Calculated properties

Calculations on Tl2SbSe (space group P4/mmm) with r2SCAN+rVV10 yield a bulk modulus of 51 GPa.
With a search for surface states (r2SCAN), we obtain for Lu3NbO7 (space group No. 20) a calculated reach of empty surface states into the gap of 0.00 eV, a calculated reach of filled surface states into the gap of 0.05 eV and a calculated part of the gap that surface states fill of 0.05 eV.
With DFT (r2SCAN), we obtain for ThNi4B (space group P6/mmm) a magnetic moment of 0.00 μB/atom.
Calculations on Ag2CuGeSe4 (space group No. 121) with r2SCAN+rVV10 yield a density of 5.90 g/cm³, an energy above competing phases of 42 meV/atom, a cohesive energy of 3.36 eV/atom and a states at Fermi level of 0.57 per eV per atom.
Calculations on Ba2CdAs2 (space group No. 36) with hybrid DFT (HSE06) yield a calculated band gap of 1.02 eV.
Calculations on calcite-type iron(III) borate with r2SCAN+U yield a magnetic moment of 0.00 μB/atom.
Calculations on Ca3PdGe3 (space group No. 63) with DFT (r2SCAN) yield a formation energy of -0.75 eV/atom.
Calculations on Mn8CoNi9Al18 (space group C2/m) with DFT (r2SCAN) yield a shear modulus of 78 GPa and a Young's modulus of 191 GPa.